First-principles data

| Formula | Symmetry | System | Method | Result |
|---|---|---|---|---|
| Na2Te2AsPO10 | P1 | - | DFT-PBEsol | strong-absorption edge at α = 10 × 10⁴ cm⁻¹ 3.769 eV; 589 nm reflectivity 12.47 %; index of refraction n for 589 nm light 2.092; optical constant k at λ = 589 nm 0.000; index of refraction n for 193 nm light 1.699; optical constant k at λ = 193 nm 1.148 |
| CuAsO2 | P-1 | isolated sheet, 2-layer | r2SCAN+D3(BJ) | ionization potential 4.5 eV |
| TaW2S4Se2 | Cm | neutral S vacancy (site 2 of 4), 27-atom cell | HSE06+D3(BJ) | density of electronic states g(E) within roughly 0.4 eV on either side of the Fermi level 0.212 states/eV per atom |
| yttrium copper tin germanide (Y2Cu4SnGe3) | C222 | - | DFT-HSE06 | density of electronic states g(E) within roughly 0.4 eV on either side of the Fermi level 0.264 states/eV per atom |